Calculated properties

Calculations on an In atom (bonded to 5 O and 1 H; to 6 O without the defect; 1.87 Å from the defect) at an O vacancy holding one H (charge +1; as H on metal; the missing O was bonded to 1 In, 1 Ga and 1 Zn; nearest metals Ga at 1.9 Å, In at 2.1 Å, Zn at 2.2 Å, Ga at 3.5 Å and Zn at 3.6 Å) in amorphous In-Ga-Zn-O (In:Ga:Zn = 1:4:1) with LAK on r2SCAN geometries (remark: such values missed their lab check, which had only other elements; a learned potential made the glass) yield an indium-115 quadrupolar coupling C_Q of 166 MHz.